First-principles data

Formula & Symmetry & Theory & Effective mass of electrons [mₑ] \\
\hline
Rb$_3$CoH$_6$ & No. 225 & PBEsol+SOC & 0.69 \\